Zn6S2SeTe3 (P3m1)
functional: r2SCAN+D3(BJ)
V/N: 24.1 Å³/atom

ZrNbB4 (Pmmm), 1 + 1 superlattice
functional: TM
V/N: 9.6 Å³/atom

ordered W0.75Mo0.25S2 (P-6m2)
functional: LDA
V/N: 17.2 Å³/atom

SnBr2I2 (C2/c), at 3 GPa
functional: LDA
V/N: 31.5 Å³/atom